Simulation summary

Q: What does ωB97M-V//ωB97X-D3(BJ) give for the gas-phase dissociation SnH2(OMe)⁻ → SnH(OMe) + H⁻ (remark: not checked against measurements)?
A: The dissociation energy D_0 is 2.92 eV.

Task: estimate the LAK with a full core hole on r²SCAN geometries result for an O atom (neighbours Zn at 1.95 Å (which has 4 O), Zn at 2.00 Å (4 O), Zn at 2.05 Å (4 O), In at 2.06 Å (6 O)) in amorphous InGaZnO4 of low density (4.75 g/cm³) (defect-free, quenched sample 3, 1 eV broadening, energy scale calibrated to ZnO's measured peak) (remark: such values missed their lab check; a learned potential made the glass).
Answer: oxygen K-edge absorption peak energy (5th of 5 peaks) 546.5 eV